According to HSE, the neutral C vacancy in CaLa₂CBi (P4/mmm, No. 123) (30-site supercell) has a density of states within about 0.4 eV of the Fermi energy of 0.521 states/eV per atom.

According to GGA-PBEsol, Al on the Pt site (next to 8 Cu and 4 Pt) in Pt₅PdCu₆ (P2/m, No. 10) (sublattice concentration 1/10) has a density of states within about 0.4 eV of the Fermi energy of 0.767 states/eV per atom.

According to r2SCAN+D3(BJ)-ATM, a neutral Ti-on-Sc antisite defect (next to 4 Ti and 8 Zr) in Sc₂HfZr₄Ti (P4/mmm, No. 123) (32-site supercell) has a density of states within about 0.4 eV of the Fermi energy of 1.389 states/eV per atom.

According to DFT-LDA, Sn on the Ga site in CrPt₆Ga (P4/mmm, No. 123) (sublattice concentration 1/4) has a density of states within about 0.4 eV of the Fermi energy of 0.954 states/eV per atom, a spin polarization near the Fermi level of 45.74 %, a net spin magnetic moment per cell of 10.09 Bohr magnetons and a max. atomic spin moment m_s of 2.566 Bohr magnetons.

At the AM05 level, Cd substituting for Ga in TlSe-type InGaSe2 (I4/mcm) (1 in 8) shows a density of states within about 0.4 eV of the Fermi energy of 0.229 states/eV per atom.

At the optB88-vdW level, Al substituting for Zr in Zr2Si (I4/mcm) (1 in 16) shows a density of states within about 0.4 eV of the Fermi energy of 0.641 states/eV per atom.

At the r2SCAN+rVV10 level, YRuGa₃ (Pm3̄m, No. 221) shows a density of states within about 0.4 eV of the Fermi energy of 0.390 states/eV per atom.

At the HSE12s+SOC level, Rh on the Mo site in MoIr₃ (P6₃/mmc, No. 194) (sublattice concentration 1/6) shows a density of states within about 0.4 eV of the Fermi energy of 0.578 states/eV per atom.

At the LAK level, Sc substituting for Hf in Hf2V3Fe (R-3m) (1 in 8) shows a density of states within about 0.4 eV of the Fermi energy of 1.076 states/eV per atom.

According to r2SCAN+SOC, the neutral Sn self-interstitial in Sn₃Ge₄ (P1̄, No. 2) (28-site supercell) has a density of states within about 0.4 eV of the Fermi energy of 0.119 states/eV per atom.

According to r2SCAN+SOC, Pt4Cu3 (I4/mmm) has a density of states within about 0.4 eV of the Fermi energy of 0.793 states/eV per atom.

At the HSE level, Co substituting for Fe in FeIrO4 (I41md) (1 in 4) (remark: doubtful: the cell isn't fully relaxed) shows a density of states within about 0.4 eV of the Fermi energy of 0.054 states/eV per atom, a spin polarization near the Fermi level of 29.23 %, a net spin magnetic moment per cell of 1.002 Bohr magnetons and a max. atomic spin moment m_s of 1.819 Bohr magnetons.

At the GGA-PBEsol level, LiRuO₃ (Pnma, No. 62) shows a density of states within about 0.4 eV of the Fermi energy of 0.649 states/eV per atom, a G_VRH of 93.71 GPa, a VRH Young's modulus of 231.4 GPa, a polycrystalline Poisson's ratio ν (Hill average) of 0.234, a longitudinal wave velocity of the polycrystalline aggregate of 6.975 km/s and a S-wave velocity of the polycrystalline material of 4.107 km/s.

At the r²SCAN level, Ga₃N₂As (P3m1, No. 156) shows a density of states within about 0.4 eV of the Fermi energy of 0.082 states/eV per atom.

At the WC level, a neutral Pt interstitial in PtGaAl4 (Fddd) (24-atom cell) shows a density of states within about 0.4 eV of the Fermi energy of 0.217 states/eV per atom.

According to GGA-PBEsol, Hf₆Zn₄InPb (I4/mmm, No. 139) has a density of states within about 0.4 eV of the Fermi energy of 0.730 states/eV per atom, a G_VRH of 48.36 GPa, a VRH Young's modulus of 126.7 GPa, a max. Γ phonon freq. (computed cell) of 189.1 cm-1, a ΔH_mix relative to Hf₃Zn₂In (P4/mmm) and Hf₃Zn₂Pb (P4/mmm) of 0.146 meV per atom and a polycrystalline Poisson's ratio ν (Hill average) of 0.309.